formula; symmetry; case; theory; remark; result; experimental value
Au4Cu; I4/mmm; -; r2SCAN+SOC; doubtful; electronic density of states near the Fermi level (within about 0.4 eV) 0.260 states/eV per atom; -
Hf2PdNi3Al2; P3m1; neutral palladium self-interstitial, 32-atom cell, from the pure elements; mBEEF; doubtful: it includes the strain energy of another functional's geometry; formation energy -0.08 eV; -
HfCuZn; P31m; Pd substituting for Cu (next to 6 Hf and 3 Zn), 1 in 9; r2SCAN+SOC; -; ΔE_sub -0.88 eV; -
zinc oxide (1 1 0) surface; I4/m; 5.8 Å film; WC; -; ionization potential 5.79 eV; ZnO (P63mc): ionisation energy 7.92 eV